Calculated properties

We ran PBEsol on HSE06 geometries on N on O's site next to Si on La's site in hexagonal La2O3 in P-3m1 (charge +3, spin 1/2, on the O site with 4 La at a mean 2.39 Å, about C1 symmetry, nucleus: La with 7 O at 2.30 to 2.86 Å, 3.63 Å from the atom with the most spin) (remark: the isotropic part lacks core polarization) and found that its isotropic HFCC for lanthanum-139 is 9.62 MHz and its lanthanum-139 axial hyperfine parameter b (with A∥ = a + 2b) is 4.44 MHz.